A random solid solution of GeTe₀.₇₅₆Se₀.₂₄₄ (R3m) was studied in r2SCAN+rVV10, where its mixing enthalpy equals 8.3 meV per atom, its regular-solution interaction parameter equals 0.090 eV per shared site, its density ρ equals 5.95 g cm⁻³ and its deviation from Vegard's law, (V − V_Vegard)/V_Vegard equals 0.7 %. Within r2SCAN+U, a random solid solution of V₀.₂₅Ge₀.₇₅O₂ (P4₂/mnm) is found to have a mixing enthalpy of -2.2 meV per atom, a regular-solution interaction parameter of -0.035 eV per shared site, a net spin magnetization of 0.08 μ_B/atom, a density ρ of 5.82 g cm⁻³ and a deviation from Vegard's law, (V − V_Vegard)/V_Vegard of -0.1 %. Within r2SCAN+rVV10, a random solid solution of CuAl₀.₁₂₅Ga₀.₈₇₅Te₂ (I4̄2d) is found to have a mixing enthalpy of 0.2 meV per atom, a regular-solution interaction parameter of 0.007 eV per shared site, a density ρ of 5.91 g cm⁻³ and a deviation from Vegard's law, (V − V_Vegard)/V_Vegard of 0.0 %. Within DFT (r2SCAN), a random solid solution of Ti₀.₉₅Zr₀.₀₅O₂ (Pbca) is found to have a mixing enthalpy of 4.7 meV per atom, a regular-solution interaction parameter of 0.296 eV per shared site, a density ρ of 4.18 g cm⁻³ and a deviation from Vegard's law, (V − V_Vegard)/V_Vegard of 0.0 %.